Simulation summary

[r²SCAN] K5Zr2F13 in C2/m: E_hull = 1 meV/atom, cohesive energy per atom = 4.98 eV/atom, calculated density = 3.06 g/cm³
[r²SCAN] CaCoGa4 in Pmma: E_form = -0.38 eV/atom
[r²SCAN] Ti5Ga3Al in P63/mcm: ω_p = 1.89 eV, root-mean-square Fermi velocity = 1.84 ×10⁵ m/s, resistivity–mean free path product (ρλ) = 28.3 ×10⁻¹⁶ Ω m², lowest Drude plasma frequency = 1.54 eV, maximum plasma frequency = 2.43 eV, ρλ product along the best axis = 18.0 ×10⁻¹⁶ Ω m²
[r²SCAN] MgCu6In in Amm2: In quadrupolar coupling constant C_Q (absolute value) = 22.3 MHz, highest ν_NQR(In) = 3.59 MHz
[r²SCAN] LaNiIrSn2 in P4/nmm: reflectance dip wavelength = 430 nm, reflectance at the dip = 40 %
[r2SCAN+U] CaMn2O(PO4)2 in Pnma: conduction-band effective mass = 1.60 m_e
[r2SCAN+U] CaV4O8 in C2/m: average volume per atom = 12.7 A^3/atom
[r²SCAN] Hf6PdSn2 in P-62m: optical absorption per unit volume of a small spherical particle in water between 400 and 700 nm = 16 μm²/μm³, optical absorption per unit volume of a small spherical particle in water between 700 and 1350 nm = 4.8 μm²/μm³
[r²SCAN] Pd6AuBi in P4/mmm: average volume per atom = 16.3 A^3/atom
[r²SCAN] Sr2Pd4Ga3Ge in P-4m2: ε_2^inter(0.5 eV) = 98, ε_2^inter(0.75 eV) = 58, ε_2^inter(1 eV) = 42, ε_2^inter(1.25 eV) = 28, ε_2^inter(1.5 eV) = 21, ε_2^inter(2 eV) = 9.6
[r2SCAN+rVV10] La3AsNS in P21/m: average Bader volume per La atom = 26.4 Å3, average Bader volume per As atom = 38.6 Å3, average Bader volume per N atom = 16.6 Å3, average Bader volume per S atom = 29.8 Å3
[r²SCAN] K2FeNp3O12 in C2/m: Fe spin moment magnitude (with SOC) = 3.83 μB, net μ_spin (SOC) = 6.85 μB per formula unit
[r2SCAN+rVV10] ZnIn3AsTe4 in P1: conduction-band effective mass = 0.11 m_e
[r²SCAN] NbBeSi in Pnma: n(Nb 4d) per atom summed over filled states = 4.4, niobium 4d band centre (filled states only, Fermi level at zero) = -3.03 eV, n(Si 3p) per atom summed over filled states = 2.6, silicon 3p band centre (filled states only, Fermi level at zero) = -4.69 eV
[r²SCAN] ordered ScMg2.5Zn0.5 in Amm2: average Bader volume per Sc atom = 16.7 Å3, average Bader volume per Mg atom = 16.8 Å3, average Bader volume per Zn atom = 38.9 Å3
[r²SCAN] CsNp(AsO4)2 in P-3: ab-plane hole mass = 25 m_e
[r²SCAN] LaScNi2Ga2 in P-3m1: CIE L* = 74, CIELAB a* (+ red, − green) = 5, CIELAB b* = 0.00, chroma C* = 5
[r²SCAN] Pd3PtSi2 in Pmc21: average imaginary part of the interband relative permittivity (800–2500 nm) = 22
[r²SCAN] Sr2ZnO2Cl2 in I4/mmm: conduction-band effective mass = 0.42 m_e
[r²SCAN] CaNiPd2Ga4 in R-3m: mean Bader charge on calcium atoms = 1.40 e, mean Bader charge on nickel atoms = -0.29 e, mean Bader charge on palladium atoms = -0.86 e, mean Bader charge on gallium atoms = 0.15 e
[r2SCAN+U] BaMn8O16 in P2/c: calculated VBM–CBM gap = 0.54 eV
[r²SCAN] WO3 in P21/c: conduction-band effective mass = 0.44 m_e
[r2SCAN+rVV10 shifted to the HSE06 gap] K3AlBi2 in Ibam: calculated absorption threshold measured from the band-gap energy = 0.26 eV, direct absorption edge (α = 10 μm⁻¹) = 1.68 eV, direct absorption coefficient at 589 nm = 19 per μm, η_max of an ideal 0.5 μm thick solar cell (direct transitions only) = 22.0 %
[r2SCAN+rVV10] MgZnSe2 in R3m: VB1–VB2 splitting = 0.00 eV